First-principles data

| Crystal | Symmetry | System | Method | Remark | Result |
|---|---|---|---|---|---|
| HfO₂ (monoclinic, (001) orientation) on SiO₂ (amorphous) | - | O atom (bonded to 2 Hf at 1.92 to 2.39 Å and 1 Y at 2.23 Å; bonded to the added Y; 0.8 Å into the monoclinic HfO2 from the interface) at Y on Hf's site (charge -1; 0.9 Å into the monoclinic HfO2 from the interface) in a stack | r²SCAN ΔSCF on HSE06 geometries | atoms' shifts narrowly missed their lab check; one small model of the interface | core-level O 1s binding-energy shift (relative to the same atom without the defect) -0.48 eV |
| product complex for the gas-phase ligand-exchange reaction VCl₄ + AlH(CH₃)₂ → VHCl₃ + Al(CH₃)₂Cl | - | spin doublet | ωB97X-D3(BJ) | - | Al-Cl distance (bond that the reaction forms) 2.29 Å; Al-Cl Mayer bond order (bond that the reaction forms) 0.60 |
| gaseous Si(iBu)Cl3 | - | name: trichloro(isobutyl)silane | G0W0@ωB97X-D3(BJ)//ωB97X-D3(BJ) | - | binding energy of occupied level 13 (counted from the highest, with levels of like energy grouped) 15.6 eV; binding energy of occupied level 14 (counted from the highest, with levels of like energy grouped) 16.3 eV; binding energy of occupied level 15 (counted from the highest, with levels of like energy grouped) 17.5 eV; binding energy of occupied level 16 (counted from the highest, with levels of like energy grouped) 19.3 eV |
| organosilicate glass (SiCOH) with CH3/Si = 1 (Si₂₂C₂₂O₃₃H₆₆ model) | - | reaction Si-O + CH3OH → Si-OCH3 + H-O of one molecule with one Si-O bond, for one representative 1.63 Å Si–O bond, attacked Si coordinated by 3 O and 1 C, leaving O by 2 Si, Si–O–Si angle 148° | rev-vdW-DF2 on r²SCAN+rVV10 geometries | barely checked against measurements; the glass is a bond-switching model; probably about 0.2 eV too low, to judge by coupled cluster on molecules | transition-state energy (relative to the free gas and the empty glass) 1.47 eV; activation barrier (from the molecule's lowest state beside the bond) 1.71 eV |
| amorphous In-Ga-Zn oxide (In:Ga:Zn = 3:2:1) | - | In atom (with a share of the trapped electrons; neighbours O at 2.18, 2.18, 2.19 and 2.37 Å; nearest metal Ga at 2.68 Å; 1.85 Å from the defect) at an O vacancy holding one H (charge -1; as H on metal; the missing O was bonded to 1 In, 2 Ga and 1 Zn; nearest metals Ga at 1.8 Å, In at 1.9 Å, Ga at 2.3 Å, Zn at 2.3 Å and Ga at 3.5 Å) | HSE06 ΔSCF on r²SCAN geometries | not checked against measurements; a learned potential made the glass; metals trap two of the electrons, and in HSE06 such forms are almost never as stable as charge +1; without the cell's charged background, about 0.2 eV higher per unit of positive charge | core-level In 3d binding-energy shift (relative to its element's mean in the defect-free film) -0.16 eV |
| the aqueous cleavage of the Si-H bond of Si(OSiH3)2(SiH3)-H (a cluster model of silicon's native oxide) by NH2O⁻ | - | 3 further explicit waters, etchant at 1 mol/L, an alternative to the lowest path found, associative path | PBE0-D3(BJ)/SMD//B3LYP-D4 | this method missed its lab check; rough, as a constrained structure stands in for a saddle | Gibbs energy barrier at 25 °C (largest rise from the reactants or any minimum reached first) 54.6 kJ/mol |
| reaction Si2H6* + Cl* → SiH3SiH2* + HCl* on Si-terminated MnP-type RhSi(011) (axes b < a < c) precovered with 8.8 Cl per nm² | - | surface cell area 1.58 nm² | RPBE//rev-vdW-DF2 | the clean surface was searched harder than the layer; DFT didn't follow the whole path; it binds differently on the clean surface | energy of the transition state less that on the clean surface, both relative to the gas 1.98 eV |
| clean hexagonal La₂O₃(0001) | - | ordered monolayer of the carboxylic acid C7H6O2 (R-COOH → RCOO* + H*, R = phenyl, H* on a surface anion), molecules packed at 2.99 per nm², 2 to a cell | rev-vdW-DF2 | not checked against measurements; includes a rearrangement of the surface | reaction energy per molecule (from the uncoated surface and the gas, negative if favourable) -2.18 eV; reaction energy per area (from the uncoated surface and the gas, negative if favourable) -6.5 eV/nm² |
| bare Cu(110) surface | - | ordered monolayer of the carboxylic acid C5H10O2 (R-COOH → RCOO* + ½ H2, R = butyl), molecules packed at 4.46 per nm², 2 to a cell | BEEF-vdW on rev-vdW-DF2 geometries | this kind of calculation missed its lab check; such changes were mostly too negative; a thicker slab binds a little more weakly | change in work function on coating -0.15 eV |
| amorphous InGaZnO_x (In/Ga/Zn molar ratio 2/3/1) | - | O atom (bonded to 3 Ga; 3.23 Å from the defect) at interstitial H (charge +1; as a hydroxyl; nearest metals Ga at 2.4 Å, Ga at 2.5 Å, In at 2.7 Å, Ga at 2.9 Å and Ga at 3.0 Å) | r²SCAN | not checked against measurements; a learned potential made the glass; without the cell's charged background, about 0.2 eV higher per unit of positive charge; with the core hole its sign may differ | initial-state O 1s binding-energy shift (relative to its element's mean in the defect-free film) 0.74 eV; initial-state O 1s binding-energy shift (relative to the same atom without the defect) -0.01 eV |
| homogeneous gas reaction in which NbF₅ and SiCl(CH₃)₃ swap ligands to yield NbClF₄ and SiF(CH₃)₃ | - | - | transition-state theory with Eckart tunneling on r²SCAN-D4//ωB97X-D3(BJ) | not checked against measurements | log10 of the rate constant in cm³ molecule⁻¹ s⁻¹ (100 °C, high-pressure limit) -20.9; log10 of the rate constant in cm³ molecule⁻¹ s⁻¹ (200 °C, high-pressure limit) -19.6; log10 of the rate constant in cm³ molecule⁻¹ s⁻¹ (300 °C, high-pressure limit) -18.7; log10 of the rate constant in cm³ molecule⁻¹ s⁻¹ (400 °C, high-pressure limit) -18.0 |
| GaN | #186 | cleavage fracture along a (10-10) sheet of H_i defects, wurtzite, 3.02 H atoms/nm² (1 per 2 primitive surface cells), charge-neutral supercell, cleaved across an interlayer spacing of 1.84 Å, both faces terminated by Ga and N | r²SCAN | - | traction (at a rigid opening of 0.25 Å) 24.2 GPa; traction (at a rigid opening of 0.45 Å) 27.7 GPa; traction (at a rigid opening of 0.65 Å) 25.9 GPa; traction (at a rigid opening of 0.9 Å) 20.1 GPa; traction (at a rigid opening of 1.4 Å) 7.73 GPa; traction (at a rigid opening of 2.2 Å) 2.03 GPa |
| bixbyite In₂O₃ | - | Mo-for-In substitution (Mo_In), charge +2, spin 1/2, on the In site with 6 O at a mean 2.19 Å, about C2 symmetry, nucleus: Mo with 6 O at 1.87 to 2.19 Å, part of the defect and with the most spin | r²SCAN on HSE06 geometries | not checked against measurements | quadrupole coupling eQVzz/h of ⁹⁵Mo -3.08 MHz |
| amorphous In-Ga oxide (In:Ga = 2:1) | - | O atom (bonded to 3 In at 2.06 to 2.11 Å), defect-free, quenched sample 4 | HSE06 on r²SCAN geometries | such values missed their lab check; a learned potential made the glass | quadrupole coupling C_Q of ¹⁷O 2.32 MHz |
| H-capped (001) face of silicon with 2×1 periodicity | - | band of the bend of H bonded to two Si (mixed with the bend of SiH bonded to two Si; the higher in wavenumber of 2 such; one mode per cell) at the reacting site after the step H* + H* → H2(g) (with both atoms from the first of two neighbouring top atoms that aren't dimerised (SiH-H and SiH-H); each site atom also has an outer H), cell area 2.4 nm² | GGA-PBEsol | not checked against measurements; the product may have lower forms | infrared intensity (per cell, field normal to the surface) 0.1 km/mol |
| α-quartz SiO₂ | - | Mg–F complex (Mg_Si–F_O), lowest-energy structure taken separately for each charge | HSE | its two charges lie on unlike sites or axes; not checked against measurements | transition level above valence band (0/-1) 1.93 eV; pressure coefficient of the transition level's height above the valence band (0/-1) 9 meV/GPa; pressure coefficient of the transition level's depth below the conduction band (0/-1) 96 meV/GPa |
| gaseous Ni(OMe) | - | name: methoxonickel | G0W0@ωB97X-D3(BJ)//ωB97X-D3(BJ) | not checked against measurements | binding energy of occupied level 7 (counted from the highest, with levels of like energy grouped) 9.3 eV; binding energy of occupied level 8 (counted from the highest, with levels of like energy grouped) 9.5 eV; binding energy of occupied level 9 (counted from the highest, with levels of like energy grouped) 9.9 eV; binding energy of occupied level 10 (counted from the highest, with levels of like energy grouped) 10.3 eV; binding energy of occupied level 11 (counted from the highest, with levels of like energy grouped) 10.9 eV; binding energy of occupied level 12 (counted from the highest, with levels of like energy grouped) 11.7 eV |
| 2H-WS2 (P63/mmc) with Sn on 4.17% of the W sites (7.7×10²⁰ cm⁻³) | - | bulk layered crystal, periodic array of neutral dopants, at the undoped r2SCAN+rVV10 lattice, no spin-orbit coupling | LAK on r²SCAN+rVV10 geometries | not checked against measurements; its carriers are neither clearly free nor bound | energy of the conduction valley at 0.25 of the way from K to H relative to the band edge (undoped host) 0.163 eV; change on doping in the energy of the conduction valley at 0.25 of the way from K to H relative to the band edge -0.039 eV |
| 4-atom Al nanocluster on a single-layer 1T-HfS₂ nanosheet | - | energetically best mounded or standing shape | r²SCAN+rVV10 | - | shortest Al-Al distance within the cluster 2.73 Å; shortest distance to a surface S atom 2.44 Å; net Bader charge on the cluster 3.63 e; net Hirshfeld spin moment on the cluster 0.0 μB; adhesion energy against the free cluster frozen in this shape (positive if bound) 3.92 eV |
| the second intermediate in the aqueous cleavage of the Zr-O bond of Zr(OSiH3)2(OH)-OSiH3 (a cluster model of a silicate of Zr) by HF2⁻ | - | 3 further explicit waters, etchant at 1 mol/L, a path on which the metal first binds the new group; at this point: with the bond whole and a new group other than water on the metal | ωB97M-V/SMD//B3LYP-D4 | - | Zr-O Wiberg bond order (bond to the leaving group) 0.76; intrinsic atomic orbital charge on the central Zr 1.75 e; intrinsic atomic orbital charge on the leaving O -0.95 e |
| aqueous equilibrium [CeF₄(H₂O)₃]⁻ + F⁻ ⇌ [CeF₅(H₂O)]²⁻ + 2 H₂O | - | - | r²SCAN-D4/SMD//B3LYP-D4 with 12 explicit outer waters | the same calculation in ωB97M-V/SMD missed its lab check; the method's mean absolute error on like measurements is 2.9 log units; Ce's f orbital was held fixed, which can move it by several kJ/mol | log10 of the binding constant at 25 °C -2.8 |
| Y₂Si₂O₇ (amorphous) | - | reaction Si-O + NH3 → Si-NH2 + H-O of one molecule with one Si-O bond, one scissile bond of 1.65 Å chosen for a low-energy product, 4 O around the attacked Si, 1 Si and 2 Y around the leaving O at 92° and 122° to the scissile bond | transition-state theory on r²SCAN+rVV10 | not checked against measurements; a learned potential made the glass; other bonds change too; the search is unsure in glasses with a metal; includes the molecule's move from another atom, where it may react more easily; rough, as the saddle's unstable mode wasn't resolved; no tunnelling or back reaction | log10 of the rate constant in s⁻¹ (once the molecule is beside the bond, 400 °C) 7.0; log10 of the rate constant in s⁻¹ (once the molecule is beside the bond, 900 °C) 9.4 |
| amorphous indium gallium oxide with an atomic In:Ga ratio of 1:1 | - | In atom (bonded to 5 O at 2.07 to 2.32 Å), quenched structure 6, no defects | r²SCAN | such values missed their lab check, which had only other elements; a learned potential made the glass | quadrupole coupling C_Q of ¹¹⁵In 278 MHz; field-gradient asymmetry η 0.83 |
| amorphous InGaZnO4 with 6.9 OH per nm² | - | C atom (in C4H13N2OZr; bonded to 3 H and N; one of 4 alike) of the adsorbed product of the step O-Zr(NMe2)3* + H2O → O-Zr(NMe2)2(OH)* + HNMe2 (earlier: Zr(NMe2)4 binds at O-H and loses NMe2 as HNMe2), coverage 0.86 per nm² | r²SCAN+rVV10 | one small patch, and a learned potential made the glass; the surface is metastable, as it has a lower form; the product may have lower forms | shortest bond length C-H 1.09 Å; longest bond length C-H 1.10 Å; bond length C-N 1.45 Å; height above the adsorbate-free surface's top heavy atom 2.8 Å |